{"formula": "Si(111), with one H on each top Si atom", "case": "etch step (*Si)SiI3 + HCl(g) → *SiH + SiI3Cl(g) (HCl breaking the last Si-Si back bond), 1.15 nm² cell", "xc": "r2SCAN+rVV10", "difference in outward supercell dipole between the transition state and the starting surface (TS minus surface) [e Å]": -0.14, "net charge on the reacting Cl atom at the transition state from Hirshfeld population analysis [e]": -0.16, "net charge on the reacting H atom at the transition state from Hirshfeld population analysis [e]": -0.02, "change in supercell dipole along the outward surface normal, from the pre-reaction surface to the post-reaction surface free of gaseous products [e Å]": 0.14}